First-principles data

At the MACE-MPA-0 (machine-learned potential) level, MgHg6Se5Te2 (space group R3m) shows a lowest optical phonon at the zone centre (negative if imaginary) of 14.97 cm⁻¹.
At the GFN1-xTB (tight binding) level, InGa3P2As2 (space group P3m1) shows a lowest optical phonon at the zone centre (negative if imaginary) of 35.10 cm⁻¹.
According to DFT-HSE06, ordered Ir3Si0.5Ge0.5 (space group I-42m) (+2.25% [001] uniaxial strain) has a lowest optical phonon at the zone centre (negative if imaginary) of 67.00 cm⁻¹.
At the SevenNet-l3i5 (machine-learned potential) level, Y3Sc2Al2N7 (space group I4/mmm) shows a lowest optical phonon at the zone centre (negative if imaginary) of -304.9 cm⁻¹.
According to PET-MAD-S 1.6 (machine-learned potential), Pd3PtPb4 (space group Pm) has a lowest optical phonon at the zone centre (negative if imaginary) of 50.08 cm⁻¹.
According to DFT-PBEsol, SrCaBiI (space group R3m) has a lowest optical phonon at the zone centre (negative if imaginary) of 47.92 cm⁻¹.
At the DFT-PBEsol level, CsNaMoCl6 (space group P312) (ε_biax = +2.4% in the (0001) plane) shows a lowest optical phonon at the zone centre (negative if imaginary) of 15.81 cm⁻¹.
According to r2SCAN+rVV10, KGaSSe (space group C2/m) has a lowest optical phonon at the zone centre (negative if imaginary) of -46.87 cm⁻¹.
At the DFT (LDA) level, COS (space group R3m) (at 4.5 GPa) shows a lowest optical phonon at the zone centre (negative if imaginary) of 179.5 cm⁻¹.
At the DFT-HSE06 level, Ca3AsF3 (space group P21/m) shows a lowest optical phonon at the zone centre (negative if imaginary) of -108.6 cm⁻¹.
At the DFT-HSE06 level, Zr3AgZn2 (space group P4/mmm) shows a lowest optical phonon at the zone centre (negative if imaginary) of 82.78 cm⁻¹.
According to DFT-r2SCAN, Ca4Fe (space group Pm-3m) (on the lattice of Ca4Pt) has a lowest optical phonon at the zone centre (negative if imaginary) of 54.06 cm⁻¹.
According to DFT-PBEsol, Ge3C (space group P-3m1) has a lowest optical phonon at the zone centre (negative if imaginary) of 44.24 cm⁻¹.
According to DFT-PBEsol, RbRhSe2 (space group R3m) has a lowest optical phonon at the zone centre (negative if imaginary) of 74.00 cm⁻¹.
At the DFT-r2SCAN level, ZrGe (space group Cmcm) (+1.5% biaxial strain in the (001) plane) shows a lowest optical phonon at the zone centre (negative if imaginary) of 95.80 cm⁻¹.
According to PET-OMAD-S (machine-learned potential), Ba3Mg2Zn (space group P4/mmm) has a lowest optical phonon at the zone centre (negative if imaginary) of 45.90 cm⁻¹.
At the r2SCAN+D3(BJ)-ATM level, chalcopyrite LiGaSe2 shows a lowest optical phonon at the zone centre (negative if imaginary) of 75.34 cm⁻¹, a mean electronic relative permittivity of 5.353, a long-wavelength refractive index (mean over directions) of 2.314 and a birefringence (extraordinary less ordinary index) of 0.081.
At the DFT-HSE06 level, NbVW (space group I4mm) shows a lowest optical phonon at the zone centre (negative if imaginary) of 175.8 cm⁻¹.
At the DFT-r2SCAN level, MnCo2FeN (space group P4/mmm) shows a lowest optical phonon at the zone centre (negative if imaginary) of 92.59 cm⁻¹.
At the DFT-PBEsol level, CaPdP2O6 (space group R3) shows a lowest optical phonon at the zone centre (negative if imaginary) of 68.00 cm⁻¹.
At the DFT-PBEsol level, LuInAl2O6 (space group P-3m1) shows a lowest optical phonon at the zone centre (negative if imaginary) of 85.46 cm⁻¹, a mean electronic relative permittivity of 3.983, a long-wavelength refractive index (mean over directions) of 1.996 and a birefringence (extraordinary less ordinary index) of -0.061.
According to DFT-PBEsol, Ti2Fe3P2 (space group R3m) (in the Ti2Ru3P2 lattice) has a lowest optical phonon at the zone centre (negative if imaginary) of 143.6 cm⁻¹.
At the PET-OMat-S (machine-learned potential) level, YCo2NiB (space group P4/mmm) shows a lowest optical phonon at the zone centre (negative if imaginary) of 73.81 cm⁻¹.
At the DFT-r2SCAN level, Hf4NiZn (space group Cmmm) (in the Hf4PdZn lattice) shows a lowest optical phonon at the zone centre (negative if imaginary) of 13.60 cm⁻¹.
At the PET-MAD-S 1.6 (machine-learned potential) level, TiNbMoCu (space group F-43m) (+1% biaxial strain in the (001) plane, other dimensions held) shows a lowest optical phonon at the zone centre (negative if imaginary) of 163.0 cm⁻¹.
At the DFT-HSE06 level, Sc2AlHg (space group Fm-3m) shows a lowest optical phonon at the zone centre (negative if imaginary) of 114.3 cm⁻¹.
At the DFT-PBEsol level, CdNiC2O6 (space group R-3) (ε_biax = -1% in the (0001) plane) shows a lowest optical phonon at the zone centre (negative if imaginary) of 137.0 cm⁻¹.
According to MACE-MPA-0 (machine-learned potential), La5YAu4Zn2 (space group I4mm) has a lowest optical phonon at the zone centre (negative if imaginary) of 16.89 cm⁻¹.
At the SG4 level, Zn2ScIn3O8 (space group R-3m) shows a lowest optical phonon at the zone centre (negative if imaginary) of 74.92 cm⁻¹.
At the Tersoff (force field) level, Ge5Si3 (space group R3m) (+2.4% uniaxial strain along [11-20]) shows a lowest optical phonon at the zone centre (negative if imaginary) of 77.32 cm⁻¹.
At the DFT-PBEsol level, Ba6Sr2MgCa3 (space group Imm2) (+1.5% strain along [100], no Poisson relaxation) shows a lowest optical phonon at the zone centre (negative if imaginary) of 23.17 cm⁻¹.
According to PET-MAD-S 1.6 (machine-learned potential), ordered Sr0.5Ca0.5Cu (space group Fm-3m) has a lowest optical phonon at the zone centre (negative if imaginary) of 75.27 cm⁻¹.